Formula  Symmetry  measured  Functional  Result
TlPbLuF6  F-43m, no. 216  -  r2SCAN, of the electrons alone, at long wavelengths  index of refraction (n) 1.595; birefringence δ 0.000
Nb3Pd  Pm-3n, no. 223  -  r2SCAN  average volume per atom 17.3 Å³/atom
Rb2ZnS2  Ibam  -  perturbation theory for the dielectric response (r2SCAN)  optical dielectric constant entering the Fröhlich polaron model 3.63
NaPdAg  Imma, no. 74  -  PBEsol with the coupling to phonons  electronic heat capacity coefficient γel 2.80 mJ/(mol K²)
TlCuO  Cmcm, no. 63  -  r2SCAN  electron band mass 0.18 mₑ
alpha-ThSi2-type LaSi2  I41/amd  density 5 g/cm³ (tetragonal, ThSi2 type)  r2SCAN  crystal density 4.93 g/cm^3; total DOS at the Fermi energy 0.42 per eV per atom
CaMgPt2  P4/mmm  -  r2SCAN  crystal density 10.55 g/cm^3; energy above the lowest-energy combination of other phases 96 meV/atom; E_coh 4.64 eV per atom; total DOS at the Fermi energy 0.32 per eV per atom
Nb2Sn  Cmcm, no. 63  -  r2SCAN  magnetic moment 0.00 μ_B/atom